We ran HSE06-D3//r2SCAN+rVV10 on H2O2 adsorbed on hydroxylated wurtzite ZnO(0001), with 5.6 bridging OH per nm² (coverage 0.92 per nm², intact) (remark: not checked against measurements; the slab has an unscreened polarization field; at best metastable, as a reacted form is lower in r2SCAN+rVV10; a bond of the surface opens) and found that its binding energy to the surface (negative if bound) is -1.53 eV.
When SiHCl3 adsorbed on bare Cu(100) (coverage 0.99 per nm², intact) is calculated with rev-vdW-DF2 (remark: the same calculation in r2SCAN+rVV10 missed its lab check; at best metastable, as a reacted form is lower in r2SCAN+rVV10), the binding energy to the surface (negative if bound) is -0.43 eV.
When Ir(CH2CHCH2)3 on Ir(211) with 7.7 preadsorbed CO per nm² (1.82 nm² surface supercell) is calculated with RPBE//rev-vdW-DF2 (remark: the same calculation in rev-vdW-DF2 missed its lab check on clean surfaces), the ΔE_ads (negative for stable adsorption) is 1.54 eV and the change in adsorption energy relative to the clean surface (positive = weaker binding) is 4.39 eV.
When CH3 adsorbed on the mixed aluminum/nickel-terminated (110) face of NiAl already covered with 3.2 PF3 species per square nanometer (0.94 nm² surface supercell) is calculated with optB88-vdW//rev-vdW-DF2 (remark: the same calculation in rev-vdW-DF2 missed its lab check on clean surfaces), the ΔE_ads (negative for stable adsorption) is -1.68 eV and the change in adsorption energy relative to the clean surface (positive = weaker binding) is -0.09 eV.
We ran RPBE-D3//r2SCAN+rVV10 on ZrCl4 adsorbed on AlN(10-10), with one F on each top Al and one H on each top N (coverage 1.08 per nm², intact) (remark: not checked against measurements) and found that its binding energy to the surface (negative if bound) is -1.00 eV.
When 1,3-cyclohexadiene on Ru(0001) at a precoverage of 7.9×10¹⁴ CO cm⁻² (1.02 nm² cell, chd: 1,3-cyclohexadiene) is calculated with r2SCAN+rVV10//rev-vdW-DF2 (remark: the same calculation in rev-vdW-DF2 missed its lab check on clean surfaces), the ΔE_ads (negative for stable adsorption) is -2.11 eV and the change in adsorption energy relative to the clean surface (positive = weaker binding) is 0.78 eV.
When Ru(EtCp)2 adsorbed on hydroxylated monoclinic HfO2(-111), with 2.3 terminal OH, 2.3 bridging OH and 2.3 H2O per nm² (molecular adsorption, coverage 0.76 nm⁻²) is calculated with RPBE-D3//r2SCAN+rVV10 (remark: not checked against measurements), the binding energy to the surface (negative if bound) is -0.85 eV.
When AlEt3 adsorbed on bare MgO(100) (molecular adsorption, coverage 0.71 nm⁻²) is calculated with RPBE-D3//r2SCAN+rVV10 (remark: not checked against measurements; counts from the monomer, though the vapour can be largely dimers), the binding energy to the surface (negative if bound) is -2.17 eV.
We ran rev-vdW-DF2//r2SCAN+rVV10 on SiMe3(NHSiMe3) adsorbed on bare rutile SnO2(110) (molecular adsorption, coverage 0.78 nm⁻²) (remark: not checked against measurements; depends on the slab's thickness; at best metastable, as a reacted form is lower in r2SCAN+rVV10) and found that its binding energy to the surface (negative if bound) is -1.77 eV.
We ran rev-vdW-DF2//r2SCAN+rVV10 on RuCp2 adsorbed on bare 4H-SiC(11-20) (molecular adsorption, coverage 0.93 nm⁻²) (remark: the same calculation in r2SCAN+rVV10 missed its lab check; partly dissociated, with a bond stretched by over 18%) and found that its binding energy to the surface (negative if bound) is -3.07 eV.
When Rh(Me-amd)(CO)2 adsorbed on Rh(111) precovered with 10.2 Si per nm² (1.57 nm² cell, Me-amd: N,N'-dimethylacetamidinate) is calculated with RPBE//rev-vdW-DF2 (remark: the same calculation in rev-vdW-DF2 missed its lab check on clean surfaces; the surface itself rearranges), the ΔE_ads (negative for stable adsorption) is -1.77 eV.
We ran rev-vdW-DF2//r2SCAN+rVV10 on SiMe3(NMe2) adsorbed on bare monoclinic ZrO2(001) (coverage 0.93 per nm², intact) (remark: not checked against measurements; the surface is metastable, as it has a lower form; a bond of the surface opens) and found that its binding energy to the surface (negative if bound) is -1.44 eV.
We ran optB88-vdW//rev-vdW-DF2 on TiCpCl3 adsorbed on Si-terminated C54-TiSi2(111) precovered with 3.7 N(CH3)2 per nm² (1.36 nm² surface supercell) (remark: the same calculation in rev-vdW-DF2 missed its lab check on clean surfaces) and found that its ΔE_ads (negative for stable adsorption) is -0.85 eV and its change in adsorption energy relative to the clean surface (positive = weaker binding) is -0.14 eV.
When adsorbed SiH2F2 on Si-terminated Mo5Si3(110) is calculated with rev-vdW-DF2 (remark: this method missed its lab check), the ΔE_ads (negative for stable adsorption) is -1.20 eV and the E_f [HF(g)/SiH4(g)/H2(g) reference] is -3.67 eV.
When SiH4 adsorbed on Si-terminated tetragonal WSi2(112) precovered with 9.6 CO per nm² (1.24 nm² cell) is calculated with optB88-vdW//rev-vdW-DF2 (remark: the same calculation in rev-vdW-DF2 missed its lab check on clean surfaces; the surface itself rearranges; the layer rearranges into a lower form than its reference; the layer has a lower arrangement that the search missed; the search may have missed a lower arrangement of the layer; may include a further rebuilding of the surface; the layer is metastable), the ΔE_ads (negative for stable adsorption) is -0.26 eV and the change in adsorption energy relative to the clean surface (positive = weaker binding) is 0.02 eV.
We ran rev-vdW-DF2 on Cl adatom on Al/Ir-terminated IrAl(110) with 6.8 Al(CH3) per nm² preadsorbed (1.02 nm² surface supercell) (remark: this method missed its lab check on clean surfaces; the layer rearranges into a higher form than its reference, and a lower one may exist; an adsorbed state may be short-lived) and found that its ΔE_ads (negative for stable adsorption) is -1.86 eV and its change in adsorption energy relative to the clean surface (positive = weaker binding) is 1.44 eV.